First-principles data

* cubic W2VMo (space group Fm-3m), constrained to the Nb2VMo lattice: r2SCAN density of states N(E) averaged over approximately E_F ± 0.2 eV 0.444 states/eV per atom, mean Fermi speed 6.728 10⁵ m/s
* tetragonal W2Al (space group I4/mmm), constrained to the V2Al lattice: HSEsol+SOC density of states N(E) averaged over approximately E_F ± 0.2 eV 0.615 states/eV per atom, mean Fermi speed 4.272 10⁵ m/s
* orthorhombic W2IrRu (space group Cmmm): optB88-vdW density of states N(E) averaged over approximately E_F ± 0.2 eV 0.784 states/eV per atom
* Nb2Mo3 (space group R-3m): PBEsol density of states N(E) averaged over approximately E_F ± 0.2 eV 0.564 states/eV per atom, G_Hill 94.03 GPa, aggregate Young's modulus Y (VRH) 249.5 GPa, single-crystal elastic constant C11 362.5 GPa, single-crystal elastic constant C12 170.5 GPa, single-crystal elastic constant C13 192.2 GPa